First-principles data

With DFT-HSE06, we obtain for As<sub>2</sub>In<sub>4</sub>NSb (space group No. 25) an energy of mixing ΔE<sub>mix</sub> (reference states: In<sub>4</sub>NSb<sub>3</sub> and In<sub>4</sub>NAs<sub>3</sub>, both in space group Pmm2) of -2.346 meV atom⁻¹.